Computed values

Q: What does r2SCAN meta-GGA give for CrFeB (space group C2/m)?
A: The smallest boron–boron separation d$_{min}$ is 1.79 Å, the nearest-neighbour Fe–B distance is 2.07 Å and the nearest-neighbour Cr–B distance is 2.17 Å.

Q: What does r2SCAN+rVV10 give for NaInGaI$_{3}$ (space group P2$_{1}$/m)?
A: The mean Na Bader volume is 10.1 Å3, the mean In Bader volume is 30.0 Å3, the mean Ga Bader volume is 20.8 Å3 and the mean I Bader volume is 49.3 Å3.

Task: estimate the r2SCAN+rVV10 result for CsCdNpTe3 (space group Cmcm).
Answer: mean Cs Bader volume 39.7 Å3, mean Cd Bader volume 22.6 Å3, mean Np Bader volume 23.8 Å3 and mean Te Bader volume 47.8 Å3

Q: What does r2SCAN meta-GGA give for Ni$_{5}$AuGa$_{4}$ (space group P4/mmm)?
A: The heat of formation is -0.29 eV atom⁻¹.

Q: What does r2SCAN meta-GGA give for ZnAl3 (space group Pm-3m)?
A: The plasma energy ħω_p is 12.17 eV, the √⟨v_F²⟩ is 16.0 ×10⁵ m/s and the interconnect figure of merit ρλ is 5.53 ×10⁻¹⁶ Ω m².

Q: What does r2SCAN meta-GGA give for Ca$_{2}$PdZn$_{3}$ (space group R$\bar{3}$m)?
A: The energy width ΔE of the hyperbolic window is 0.00 eV and the average imaginary part of the interband relative permittivity (800–2500 nm) is 33.

Task: estimate the r2SCAN+U result for Na2LiCrF6 (space group P21/c).
Answer: m*$_{DOS}$ (electrons) 12 m_e, electron effective density of states (Nc) at 300 K 1e+21 cm^-3, energy of the next same-spin conduction band above the lowest conduction band 0.00 eV, energy separation to the opposite-spin conduction band minimum 0.77 eV, hole effective mass 11 m_e and hole DOS effective mass 8.1 m_e

Task: estimate the r2SCAN meta-GGA result for V$_{6}$CoIr$_{5}$ (space group C2/m).
Answer: Fermi-level density of states g(E$_{F}$) in the presence of SOC 0.52 per eV per atom and cohesive energy including spin-orbit coupling 5.86 eV atom⁻¹

Task: estimate the r2SCAN shifted to the HSE06 gap result for FrReO$_{4}$ (space group I4$_{1}$/a).
Answer: refractive index for 589 nm light polarised normal to the c axis 1.80 and refractive index n$_{c}$ at 589 nm 1.79

Task: estimate the r2SCAN meta-GGA result for Mg$_{3}$Ag$_{3}$Ga$_{8}$ (space group Immm).
Answer: Ag 4d projected DOS at the Fermi level (states/eV per Ag atom) 0.040, Ga 4s projected DOS at the Fermi level (states/eV per Ga atom) 0.052 and Ga 4p projected DOS at the Fermi level (states/eV per Ga atom) 0.22

Task: estimate the r2SCAN+U result for Ni5Sb(PO4)6 (space group R3).
Answer: in-plane electron effective mass m*$_{ab}$ 4.1 m_e

Q: What does r2SCAN+rVV10 shifted to the HSE06 gap give for CsHgCl3 (space group P32)?
A: The n$_{∞}$ is 1.90, the high-frequency dielectric constant is 3.61, the refractive index n (λ = 589 nm) is 1.98, the birefringence in the long-wavelength limit is 0.002, the optical anisotropy Δn (589 nm) is 0.003 and the direct optical absorption onset E$_{onset}$ at 1 μm⁻¹ is 2.75 eV.
In experiments on CsHgCl3 (orthorhombic), the refractive index is 1.779 (single crystal, at 671 nm, mean index). In experiments on CsHgCl3 (phase not stated), the size of the birefringence is 0.002 (at 589 nm).